When Ti2PtZn (I4/mmm) is calculated with DFT-r2SCAN, the sizes of spin moments (with spin-orbit coupling, Ti) is 0.66 μB. When K2Ni(NO3)4 (Cc) is calculated with r2SCAN+U, the other spins edge below the valence band top is 0.18 eV and the other spins edge above the conduction band bottom is 0.01 eV.